Relaxed structures from a DFT study of interstitial Co at the 30° Shockley partial in Ge (Fd-3m)

They can include metastable forms and reference structures, such as a clean host or a free molecule. Learned potentials proposed many of the starting structures, and made any amorphous part.

The defect in the dipole's cell (CoGe576, charge +1, net moment 2 μB), relaxed in r2SCAN:
577
Lattice="21.4749 -19.7064 0.976 20.3655 19.7064 -0.8394 0 0 16.0607" pbc="T T T"
Ge 12.512 9.414 -0.345
Ge 28.771 10.255 -0.279
Ge 17.227 6.142 -0.165
Ge 26.494 6.962 -0.19
Ge 19.528 9.415 -0.151
Ge 26.473 9.412 -0.198
Ge 14.854 10.221 -0.222
Ge 14.884 12.691 -0.212
Ge 21.943 2.86 -0.056
Ge 17.28 3.685 -0.096
Ge 24.245 3.686 -0.083
Ge 24.189 6.139 -0.137
Ge 19.548 6.956 -0.136
Ge 21.848 10.232 -0.146
Ge 21.856 12.691 -0.114
Ge 17.222 13.505 -0.125
Ge 24.17 13.513 -0.141
Ge 17.292 15.968 -0.089
Ge 24.206 15.969 -0.074
Ge 19.632 16.811 -0.024
Ge 19.747 -0.416 0.084
Ge 15.2 0.404 0.071
Ge 22.045 0.405 0.06
Ge 12.935 -0.429 0.153
Ge 12.969 -2.899 0.287
Ge 26.879 -2.864 0.254
Ge 29.311 -6.962 0.415
Ge 31.582 -3.617 0.403
Ge 10.747 -6.3 0.462
Ge 31.645 -6.109 0.506
Ge 10.741 -3.894 0.46
Ge 8.411 -7.021 0.586
Ge 6.143 -2.895 0.704
Ge 33.941 -2.901 0.784
Ge 6.205 -0.41 0.881
Ge 3.949 0.428 0.981
Ge 41.295 -0.424 1.119
Ge 39.01 0.431 1.156
Ge 4.234 2.886 1.206
Ge 6.603 3.685 1.284
Ge 34.312 -0.486 1.418
Ge 6.646 6.152 1.368
Ge 34.545 3.792 1.473
Ge 34.583 6.23 1.541
Ge 8.995 6.934 1.578
Ge 11.34 10.253 1.634
Ge 32.262 2.981 1.721
Ge 13.713 6.134 1.744
Ge 29.957 7.014 1.672
Ge 29.943 9.452 1.697
Ge 9.601 -0.653 1.794
Ge 11.435 2.809 1.752
Ge 13.755 3.668 1.83
Ge 27.667 6.156 1.805
Ge 16.042 6.954 1.826
Ge 16.032 9.418 1.803
Ge 25.315 10.227 1.82
Ge 25.315 12.677 1.846
Ge 18.46 2.862 1.936
Ge 25.418 2.866 1.924
Ge 20.772 3.68 1.94
Ge 27.71 3.702 1.858
Ge 20.715 6.136 1.881
Ge 23.027 6.954 1.871
Ge 23.004 9.409 1.859
Ge 18.36 10.233 1.853
Ge 18.381 12.695 1.887
Ge 20.706 13.517 1.904
Ge 30.109 -0.387 2.01
Ge 25.554 0.411 2.014
Ge 20.755 15.976 1.981
Ge 23.078 16.808 1.959
Ge 16.288 -0.419 2.132
Ge 23.253 -0.417 2.057
Ge 11.75 0.383 2.133
Ge 18.587 0.408 2.089
Ge 18.773 -16.805 2.189
Ge 21.097 -15.98 2.176
Ge 21.141 -13.521 2.25
Ge 21.065 -3.688 2.206
Ge 16.421 -2.874 2.224
Ge 23.377 -2.871 2.208
Ge 16.529 -12.679 2.309
Ge 23.468 -12.706 2.265
Ge 16.526 -10.229 2.335
Ge 23.479 -10.244 2.295
Ge 18.838 -9.414 2.293
Ge 25.809 -9.433 2.341
Ge 18.812 -6.961 2.279
Ge 25.793 -6.97 2.318
Ge 14.172 -6.162 2.348
Ge 21.125 -6.144 2.266
Ge 14.128 -3.708 2.292
Ge 28.064 -3.684 2.308
Ge 28.121 -6.15 2.396
Ge 9.582 -3.009 2.434
Ge 30.379 -2.818 2.363
Ge 32.282 0.618 2.363
Ge 30.485 -10.288 2.506
Ge 11.895 -9.456 2.459
Ge 11.882 -7.018 2.482
Ge 32.821 -6.968 2.558
Ge 7.256 -6.217 2.613
Ge 7.278 -3.779 2.657
Ge 35.193 -6.246 2.788
Ge 35.086 -3.804 2.755
Ge 7.58 0.374 2.804
Ge 37.709 -2.887 2.931
Ge 2.833 -0.426 2.982
Ge 0.55 0.421 3.046
Ge 37.979 -0.403 3.212
Ge 35.695 0.588 3.32
Ge 7.802 2.822 3.273
Co 35.717 -1.709 3.52
Ge 35.701 3.047 3.468
Ge 10.176 6.078 3.623
Ge 33.427 7.019 3.573
Ge 10.174 3.582 3.686
Ge 31.098 3.884 3.688
Ge 31.092 6.292 3.69
Ge 12.512 6.934 3.723
Ge 12.513 9.419 3.675
Ge 28.789 10.237 3.735
Ge 26.506 6.968 3.822
Ge 26.479 9.419 3.816
Ge 14.854 10.228 3.801
Ge 14.95 2.853 3.882
Ge 28.869 2.891 3.863
Ge 17.273 3.677 3.921
Ge 24.254 3.684 3.93
Ge 17.22 6.137 3.852
Ge 24.201 6.139 3.875
Ge 19.542 6.954 3.88
Ge 19.527 9.413 3.864
Ge 21.847 10.233 3.869
Ge 14.888 12.701 3.85
Ge 21.863 12.693 3.9
Ge 17.224 13.516 3.899
Ge 24.181 13.514 3.871
Ge 24.227 15.973 3.936
Ge 28.915 0.421 3.991
Ge 21.951 2.862 3.957
Ge 17.289 15.979 4
Ge 19.623 16.813 4.01
Ge 19.796 -0.413 4.086
Ge 26.646 -0.413 4.073
Ge 15.075 0.401 4.12
Ge 22.094 0.408 4.062
Ge 22.223 -16.813 4.177
Ge 17.679 -15.954 4.236
Ge 24.563 -15.985 4.199
Ge 17.593 -3.693 4.231
Ge 24.553 -3.695 4.24
Ge 19.895 -2.868 4.202
Ge 12.767 -0.455 4.232
Ge 17.681 -13.497 4.3
Ge 24.62 -13.524 4.277
Ge 19.999 -12.689 4.269
Ge 26.96 -12.716 4.341
Ge 19.996 -10.232 4.298
Ge 22.316 -9.421 4.3
Ge 15.345 -6.967 4.343
Ge 22.291 -6.964 4.284
Ge 24.613 -6.152 4.31
Ge 17.65 -6.146 4.288
Ge 12.971 -2.902 4.309
Ge 26.867 -2.862 4.279
Ge 13.068 -10.257 4.436
Ge 26.983 -10.246 4.364
Ge 15.367 -9.416 4.353
Ge 29.325 -6.953 4.432
Ge 31.634 -3.614 4.44
Ge 29.323 -9.437 4.485
Ge 10.699 -6.171 4.486
Ge 31.667 -6.107 4.53
Ge 10.683 -3.709 4.493
Ge 8.407 -7.021 4.603
Ge 6.186 -2.925 4.709
Ge 6.402 -0.459 4.826
Ge 33.994 -2.848 4.925
Ge 4.101 0.409 4.945
Ge 32.313 0.651 4.912
Ge 41.246 -0.422 5.187
Ge 4.257 2.878 5.21
Ge 34.433 -0.407 5.342
Ge 38.971 0.445 5.294
Ge 6.618 3.678 5.278
Ge 6.658 6.149 5.373
Ge 34.567 3.809 5.528
Ge 32.282 2.998 5.604
Ge 34.591 6.244 5.564
Ge 9.003 6.937 5.588
Ge 29.954 7.015 5.74
Ge 29.944 9.453 5.739
Ge 11.345 10.267 5.652
Ge 11.404 2.791 5.783
Ge 13.702 6.122 5.764
Ge 27.662 6.158 5.827
Ge 16.035 6.946 5.843
Ge 16.03 9.411 5.82
Ge 25.314 10.224 5.835
Ge 30.27 -0.365 5.924
Ge 18.464 2.862 5.947
Ge 25.414 2.868 5.947
Ge 13.738 3.65 5.85
Ge 27.705 3.705 5.868
Ge 20.717 6.137 5.893
Ge 23.029 6.954 5.881
Ge 23.003 9.408 5.872
Ge 18.36 10.229 5.868
Ge 18.386 12.691 5.902
Ge 25.309 12.673 5.867
Ge 20.712 13.515 5.917
Ge 20.775 3.681 5.952
Ge 20.772 15.975 5.994
Ge 23.095 16.809 5.968
Ge 16.326 -0.421 6.097
Ge 23.227 -0.417 6.104
Ge 18.615 0.409 6.07
Ge 25.519 0.413 6.077
Ge 18.768 -16.793 6.243
Ge 21.094 -15.972 6.204
Ge 21.062 -3.689 6.224
Ge 16.425 -2.876 6.23
Ge 23.373 -2.871 6.227
Ge 21.14 -13.514 6.273
Ge 16.537 -12.671 6.325
Ge 23.466 -12.696 6.285
Ge 23.482 -10.236 6.313
Ge 18.84 -9.412 6.312
Ge 18.811 -6.959 6.299
Ge 25.803 -6.959 6.333
Ge 21.123 -6.144 6.285
Ge 14.134 -3.712 6.312
Ge 28.091 -3.662 6.321
Ge 11.575 0.356 6.256
Ge 16.528 -10.223 6.351
Ge 11.896 -9.46 6.448
Ge 25.813 -9.424 6.36
Ge 11.886 -7.024 6.445
Ge 14.178 -6.165 6.356
Ge 28.135 -6.134 6.409
Ge 30.425 -2.802 6.389
Ge 30.492 -10.283 6.521
Ge 32.834 -6.952 6.586
Ge 7.249 -6.223 6.635
Ge 9.549 -2.999 6.584
Ge 7.254 -3.787 6.706
Ge 35.178 -6.162 6.81
Ge 35.232 -3.689 6.902
Ge 2.909 -0.424 6.942
Ge 7.393 0.412 6.929
Ge 37.591 -2.877 6.977
Ge 0.627 0.421 7.022
Ge 9.53 -0.647 7.259
Ge 37.757 -0.413 7.262
Ge 7.765 2.845 7.306
Ge 35.465 0.463 7.412
Ge 35.666 2.929 7.499
Ge 10.167 6.083 7.642
Ge 33.429 7.025 7.596
Ge 10.155 3.589 7.707
Ge 31.154 3.703 7.7
Ge 31.139 6.166 7.701
Ge 12.506 6.936 7.739
Ge 12.514 9.419 7.689
Ge 26.494 6.962 7.839
Ge 26.473 9.412 7.832
Ge 14.853 10.232 7.812
Ge 28.772 10.253 7.751
Ge 14.881 12.703 7.839
Ge 29.075 0.447 7.948
Ge 14.966 2.852 7.894
Ge 28.866 2.894 7.873
Ge 17.281 3.684 7.934
Ge 24.245 3.686 7.946
Ge 17.227 6.141 7.865
Ge 24.189 6.14 7.892
Ge 19.548 6.957 7.894
Ge 19.529 9.415 7.88
Ge 21.848 10.232 7.885
Ge 21.857 12.691 7.918
Ge 17.221 13.515 7.905
Ge 24.171 13.512 7.89
Ge 21.943 2.861 7.974
Ge 17.285 15.977 7.988
Ge 24.209 15.969 7.96
Ge 19.625 16.81 8.012
Ge 19.747 -0.416 8.113
Ge 26.766 -0.41 8.056
Ge 15.201 0.404 8.101
Ge 22.045 0.406 8.088
Ge 22.242 -16.813 8.189
Ge 24.579 -15.986 8.204
Ge 17.584 -3.69 8.248
Ge 19.885 -2.87 8.218
Ge 12.936 -0.429 8.183
Ge 17.621 -15.963 8.265
Ge 17.665 -13.507 8.323
Ge 24.629 -13.525 8.285
Ge 19.985 -12.695 8.289
Ge 19.995 -10.237 8.315
Ge 22.316 -9.421 8.317
Ge 22.297 -6.962 8.298
Ge 17.639 -6.145 8.305
Ge 24.619 -6.147 8.324
Ge 24.562 -3.688 8.253
Ge 12.97 -2.9 8.317
Ge 26.884 -2.862 8.291
Ge 26.969 -12.722 8.351
Ge 26.987 -10.25 8.377
Ge 15.361 -9.422 8.371
Ge 15.333 -6.972 8.362
Ge 29.325 -6.95 8.449
Ge 13.05 -10.236 8.455
Ge 29.324 -9.434 8.499
Ge 10.748 -6.301 8.493
Ge 10.741 -3.895 8.491
Ge 31.664 -3.597 8.48
Ge 8.411 -7.022 8.616
Ge 31.66 -6.093 8.55
Ge 6.145 -2.896 8.736
Ge 34.035 -2.833 8.901
Ge 6.207 -0.41 8.912
Ge 3.953 0.429 9.014
Ge 41.302 -0.425 9.151
Ge 39.02 0.423 9.222
Ge 4.236 2.887 9.238
Ge 6.605 3.687 9.314
Ge 34.265 -0.39 9.41
Ge 6.649 6.154 9.399
Ge 34.562 3.776 9.545
Ge 34.586 6.215 9.581
Ge 8.998 6.938 9.608
Ge 29.957 7.013 9.706
Ge 29.943 9.452 9.728
Ge 11.345 10.265 9.666
Ge 9.602 -0.653 9.825
Ge 11.435 2.809 9.783
Ge 32.259 3 9.755
Ge 13.713 6.134 9.774
Ge 27.666 6.157 9.835
Ge 16.032 9.418 9.832
Ge 25.316 10.226 9.85
Ge 13.756 3.668 9.86
Ge 27.709 3.703 9.889
Ge 20.715 6.136 9.911
Ge 16.042 6.954 9.855
Ge 23.028 6.954 9.901
Ge 23.005 9.408 9.889
Ge 18.36 10.234 9.883
Ge 18.377 12.696 9.916
Ge 25.316 12.676 9.877
Ge 20.703 13.516 9.934
Ge 30.092 -0.391 10.046
Ge 25.55 0.412 10.043
Ge 18.46 2.861 9.966
Ge 25.417 2.867 9.954
Ge 20.772 3.68 9.97
Ge 20.754 15.975 10.011
Ge 23.077 16.807 9.99
Ge 23.251 -0.416 10.086
Ge 18.588 0.408 10.119
Ge 18.77 -16.809 10.236
Ge 21.092 -15.981 10.21
Ge 21.063 -3.689 10.235
Ge 23.373 -2.87 10.236
Ge 16.288 -0.419 10.163
Ge 11.751 0.383 10.163
Ge 21.141 -13.522 10.283
Ge 16.526 -12.677 10.347
Ge 23.467 -12.706 10.296
Ge 23.48 -10.245 10.326
Ge 18.837 -9.415 10.325
Ge 18.811 -6.961 10.31
Ge 25.795 -6.969 10.349
Ge 21.124 -6.144 10.296
Ge 14.128 -3.708 10.322
Ge 28.079 -3.682 10.339
Ge 16.42 -2.874 10.254
Ge 16.525 -10.229 10.368
Ge 25.809 -9.433 10.372
Ge 14.172 -6.162 10.379
Ge 28.123 -6.147 10.427
Ge 30.399 -2.82 10.411
Ge 32.24 0.644 10.397
Ge 30.491 -10.282 10.537
Ge 11.895 -9.456 10.494
Ge 11.882 -7.018 10.514
Ge 9.583 -3.009 10.465
Ge 32.841 -6.955 10.593
Ge 7.257 -6.218 10.644
Ge 7.28 -3.78 10.688
Ge 35.189 -6.167 10.808
Ge 7.581 0.374 10.836
Ge 35.238 -3.7 10.884
Ge 37.606 -2.895 10.975
Ge 2.835 -0.427 11.013
Ge 0.553 0.418 11.077
Ge 37.894 -0.439 11.215
Ge 35.639 0.399 11.334
Ge 7.803 2.822 11.303
Ge 35.7 2.886 11.493
Ge 33.429 7.013 11.608
Ge 10.174 3.582 11.716
Ge 31.097 3.887 11.726
Ge 10.176 6.077 11.652
Ge 31.092 6.293 11.725
Ge 12.514 9.417 11.703
Ge 12.511 6.933 11.752
Ge 26.479 9.418 11.847
Ge 14.852 10.231 11.826
Ge 28.789 10.236 11.767
Ge 14.875 12.701 11.85
Ge 14.951 2.853 11.912
Ge 28.867 2.893 11.893
Ge 17.22 6.136 11.881
Ge 24.201 6.139 11.906
Ge 19.542 6.954 11.91
Ge 26.506 6.968 11.853
Ge 19.527 9.413 11.893
Ge 21.847 10.233 11.899
Ge 21.862 12.692 11.928
Ge 17.213 13.513 11.926
Ge 24.18 13.513 11.902
Ge 28.899 0.423 12.021
Ge 21.951 2.862 11.988
Ge 17.273 3.677 11.951
Ge 24.254 3.684 11.961
Ge 17.267 15.975 12.005
Ge 24.228 15.972 11.966
Ge 19.606 16.808 12.033
Ge 19.796 -0.413 12.117
Ge 26.636 -0.414 12.103
Ge 22.094 0.408 12.092
Ge 22.222 -16.816 12.208
Ge 24.562 -15.986 12.229
Ge 19.895 -2.868 12.232
Ge 15.075 0.401 12.151
Ge 17.635 -15.975 12.266
Ge 17.672 -13.518 12.331
Ge 24.62 -13.526 12.307
Ge 19.988 -12.698 12.3
Ge 19.992 -10.24 12.329
Ge 22.312 -9.425 12.33
Ge 22.289 -6.968 12.313
Ge 24.609 -6.155 12.339
Ge 17.65 -6.146 12.318
Ge 17.593 -3.693 12.262
Ge 24.548 -3.697 12.265
Ge 12.971 -2.902 12.339
Ge 26.858 -2.864 12.298
Ge 12.768 -0.455 12.262
Ge 26.96 -12.716 12.371
Ge 26.983 -10.247 12.394
Ge 15.366 -9.416 12.384
Ge 15.344 -6.967 12.374
Ge 13.069 -10.262 12.469
Ge 29.322 -9.436 12.514
Ge 29.327 -6.954 12.461
Ge 10.699 -6.17 12.517
Ge 10.683 -3.708 12.524
Ge 31.674 -3.607 12.482
Ge 8.408 -7.022 12.634
Ge 31.664 -6.1 12.555
Ge 6.187 -2.926 12.74
Ge 34.062 -2.856 12.879
Ge 6.402 -0.459 12.857
Ge 4.1 0.407 12.976
Ge 32.308 0.634 12.962
Ge 41.233 -0.427 13.208
Ge 4.257 2.876 13.239
Ge 34.44 -0.43 13.313
Ge 38.95 0.418 13.28
Ge 6.618 3.677 13.308
Ge 6.656 6.147 13.402
Ge 34.584 3.77 13.521
Ge 32.288 2.987 13.633
Ge 34.594 6.21 13.588
Ge 9.002 6.934 13.618
Ge 11.342 10.26 13.679
Ge 11.404 2.791 13.813
Ge 13.702 6.12 13.793
Ge 29.954 7.016 13.773
Ge 16.03 9.409 13.843
Ge 29.943 9.453 13.772
Ge 30.254 -0.363 13.948
Ge 13.738 3.649 13.881
Ge 27.704 3.706 13.898
Ge 20.717 6.137 13.924
Ge 27.661 6.159 13.858
Ge 16.035 6.944 13.871
Ge 23.029 6.954 13.912
Ge 23.003 9.407 13.902
Ge 18.36 10.227 13.898
Ge 25.313 10.224 13.866
Ge 18.383 12.689 13.924
Ge 25.309 12.672 13.898
Ge 20.709 13.514 13.945
Ge 18.465 2.863 13.978
Ge 25.413 2.868 13.979
Ge 20.775 3.681 13.983
Ge 20.767 15.973 14.013
Ge 23.092 16.808 13.994
Ge 16.326 -0.42 14.128
Ge 23.226 -0.418 14.136
Ge 18.616 0.409 14.101
Ge 25.516 0.412 14.11
Ge 21.081 -15.982 14.231
Ge 18.756 -16.814 14.255
Ge 21.134 -13.523 14.3
Ge 16.53 -12.678 14.349
Ge 23.46 -12.702 14.314
Ge 23.478 -10.241 14.342
Ge 18.837 -9.415 14.341
Ge 18.809 -6.962 14.329
Ge 21.122 -6.146 14.315
Ge 14.134 -3.711 14.344
Ge 21.061 -3.69 14.254
Ge 28.071 -3.67 14.337
Ge 16.426 -2.875 14.261
Ge 23.371 -2.872 14.255
Ge 11.575 0.356 14.286
Ge 16.526 -10.229 14.38
Ge 25.808 -9.429 14.388
Ge 25.797 -6.964 14.362
Ge 14.178 -6.164 14.386
Ge 28.128 -6.14 14.434
Ge 30.39 -2.804 14.382
Ge 30.49 -10.287 14.55
Ge 11.895 -9.459 14.476
Ge 11.886 -7.023 14.475
Ge 32.828 -6.961 14.606
Ge 9.549 -2.999 14.614
Ge 7.248 -6.223 14.665
Ge 7.254 -3.787 14.736
Ge 35.174 -6.178 14.822
Ge 35.214 -3.712 14.886
Ge 37.57 -2.885 14.987
Ge 2.902 -0.425 14.97
Ge 0.616 0.418 15.045
Ge 7.392 0.412 14.959
Ge 9.53 -0.647 15.289
Ge 37.741 -0.42 15.264
Ge 7.765 2.845 15.337
Ge 35.441 0.419 15.432
Ge 35.656 2.895 15.514
Ge 33.429 7.022 15.61
Ge 10.154 3.588 15.738
Ge 31.158 3.696 15.725
Ge 10.166 6.081 15.672
Ge 31.141 6.161 15.732
Ge 12.505 6.932 15.769
Ge 14.966 2.852 15.924
Ge 28.868 2.894 15.902
Ge 29.075 0.448 15.977
Ge 26.766 -0.411 16.088
Ge 22.239 -16.816 16.213
Ge 24.576 -15.99 16.232
Ge 19.887 -2.87 16.249
Ge 17.61 -15.978 16.28
Ge 17.659 -13.518 16.344
Ge 24.625 -13.529 16.314
Ge 19.98 -12.702 16.316
Ge 19.992 -10.242 16.344
Ge 22.313 -9.424 16.346
Ge 22.295 -6.965 16.328
Ge 17.639 -6.146 16.335
Ge 17.585 -3.691 16.279
Ge 24.558 -3.689 16.282
Ge 26.966 -12.727 16.38
Ge 26.981 -10.256 16.406
Ge 15.361 -9.423 16.399
Ge 15.333 -6.973 16.392
Ge 24.617 -6.149 16.353
Ge 13.05 -10.238 16.48
Ge 29.317 -9.444 16.527
